Simulation summary

With r2SCAN, we obtain for SrNiAl2 (space group Cmcm) a bulk elastic modulus of 60 GPa.

With r²SCAN+rVV10, we obtain for Mg3MnTe4 (space group I-42m) a net magnetization of 0.00 μB/atom.

With G0W0@r²SCAN, with the vacuum from r²SCAN, we obtain for the (101) surface of GaSrH5 (space group Pnma, No. 62) a depth of the G0W0 quasiparticle conduction band edge below the vacuum level of 1.55 eV and an ionisation potential of the most stable crystal face from one-shot GW of 7.31 eV.

Calculations on the (110) surface of Ru2VIn (space group P4/mmm) with r2SCAN yield a specific surface energy of 1.98 J/m².

With r2SCAN, we obtain for Ir3Ho2Dy2 (space group R-3m, No. 166) (remark: 4f moments left out) a net magnetization of 0.00 μB/atom.

With r2SCAN, we obtain for the (010) surface of RuGaSr2O6 (space group C2/m, No. 12) a specific surface energy of 1.33 J/m².

Calculations on the (10-12) surface of LuCuS2 (space group P3m1) with r2SCAN yield a specific surface energy of 0.57 J/m².

Calculations on SnZnCu2TeSe3 (space group Cm, No. 8) with HSE06 yield a calculated minimum direct band gap of 0.53 eV.

With r²SCAN+rVV10, we obtain for La2PbO2 (space group I4/mmm, No. 139) an elongation ratio of the Wulff shape of 1, a flatness of the equilibrium crystal habit of 1.1, a Wulff-averaged surface energy of 0.775 J/m² and a formation energy E_f of 5 nm NPs of -2.625 eV per atom.

With HSE06, we obtain for La2O2Te (space group I4/mmm) a calculated minimum direct band gap of 3.08 eV.

Calculations on the (11-21) surface of FeMnAs (space group P-62m, No. 189) with the study of adsorption in BEEF-vdW (on RPBE's structures) yield a BEEF-vdW ensemble uncertainty in the O adsorption energy of 0.27 eV.

Calculations on the (010) surface of YCsF4 (space group Cmcm, No. 63) with r2SCAN yield a specific surface energy of 0.21 J/m².

With r2SCAN, we obtain for the (111) surface of Mg7CdTa16O48 (space group Fmmm) a specific surface energy of 1.54 J/m².

Calculations on the (001) surface of Ir2Nb2Ca (space group I4/mmm, No. 139) with r²SCAN+rVV10 yield an E_vac − EF of 3.22 eV.

Calculations on IrPd2Be3 (space group P4/mmm) with r2SCAN yield a calculated density of 10.80 g/cm³, a ΔE vs. competing phases of -7 meV/atom, an energy of cohesion of 5.09 eV per atom and a DOS at EF of 0.15 per eV per atom.

With r2SCAN, we obtain for Tb5As4Te (space group Immm) (remark: 4f moments left out) a net magnetization of 0.00 μB/atom.

Calculations on 1T-ZrS2 with r2SCAN yield a net magnetization of 0.00 μB/atom.

Calculations on In2GeTe (space group I-42d, No. 122) with the study of doping limits (r²SCAN+rVV10, against HSE06's band edges) yield an upper limit of the Fermi level under n-type doping, measured down from the CBM of -0.40 eV, a p-type pinning energy relative to the VBM of 0.15 eV and a lesser of the p-type doping limit above EV and the n-type doping limit below EC of -0.40 eV.

With r2SCAN, we obtain for Ni5B2 (space group C2/c, No. 15) a lowest optical phonon frequency at Γ of 105 cm-1 and a frequency of the highest optical mode at q = 0 neglecting LO–TO splitting of 652 cm-1.

Calculations on MgHgSnSe4 (space group I-4) with r²SCAN+rVV10 (remark: no self-trapped carrier was found) yield an EST (hole) of 0.00 eV.

With the study of a defect in DD-RSH-CAM (with r²SCAN+rVV10's lattice and size correction), we obtain for a Se vacancy (V(Se)) in PrSeBr (space group P21/c, No. 14) (remark: 4f levels left out) a DD-RSH-CAM energy separation between the deepest defect level and the nearer of the VBM and CBM of 1.24 eV and a DD-RSH-CAM depth of the anion-vacancy donor level below the CBM of 0.76 eV.

With r2SCAN, we obtain for Rh (space group Fm-3m, No. 225) a formation energy from the elements of 0.00 eV per atom.

With DD-r²SCANH with spin-orbit coupling, we obtain for Cd3Te2S (space group P3m1, No. 156) a minimum direct energy gap less the fundamental gap with the dielectric-dependent hybrid DD-r²SCANH of 0.00 eV.

Calculations on the (31-1) surface of HfCu2Sr2S5 (space group C2/m, No. 12) with r2SCAN yield a specific surface energy of 0.45 J/m².